Calculated properties

the reaction H2* → 2 H* on Ru(0001) precovered with 2.9 PF3 per nm², 1.02 nm² cell
functional: rev-vdW-DF2
H–H distance at the transition state (breaking bond): 1.21 Å
magnitude of the imaginary frequency at the transition state in the rigid-slab approximation: 778 1/cm
net Bader charge of the adsorbate at the transition state: -0.11 e

the reaction H2* → 2 H* on Si-terminated PtSi(011) (axes b < a < c) precovered with 6.3 Cl per nm², 1.58 nm² cell
functional: rev-vdW-DF2
remark: the surface itself rearranges
H–H distance at the transition state (breaking bond): 1.30 Å
magnitude of the imaginary frequency at the transition state in the rigid-slab approximation: 799 1/cm
net Bader charge of the adsorbate at the transition state: 0.07 e
E$_{ZPE}$(TS) − E$_{ZPE}$(IS): 0.02 eV